Computed values

Compound & System & Method & Remark & Highest temperature of the ALD window, scanned from 50 to 400 °C [°C] \\
\hline
thermal ALD of Ru on Ru(0001) from Ru(CH2CHCHCH2)(PhEt), then H2O & doses: 10 Pa for 2 s then 100 Pa for 10 s, with 5 s purges, PhEt: ethylbenzene & a mean-field microkinetic model on optB88-vdW//rev-vdW-DF2 (worse than guessing on published processes) & this model missed its lab check; the precursor already loosens a ligand as it lands; the model has no sink for the precursor's carbon, so any that stays limits growth; no sign that the precursor is stable & 400 \\
thermal ALD of Rh on Rh(111) from Rh(Me-amd)(CO)2, then HCHO & doses: 10 Pa for 2 s then 100 Pa for 10 s, with 5 s purges, Me-amd: N,N'-dimethylacetamidinate & a mean-field microkinetic model on RPBE//rev-vdW-DF2 (worse than guessing on published processes) & this model missed its lab check; the model has no sink for the precursor's carbon, so any that stays limits growth; no sign that the precursor is stable; near this end, growth that counts as self-limited may still rise with the dose & 250 \\
thermal atomic layer deposition of Ir on Ir(111) using Ir(CH$_2$CHCH$_2$)$_3$, O$_3$ and H$_2$, pulsed in that order & doses: 10 Pa for 2 s then 100 Pa for 10 s then 100 Pa for 10 s, with 5 s purges & a mean-field microkinetic model on r²SCAN+rVV10//rev-vdW-DF2 (worse than guessing on published processes) & this model missed its lab check; the precursor already loosens a ligand as it lands; the model has no sink for the precursor's carbon, so any that stays limits growth; no sign that the precursor is stable & 300 \\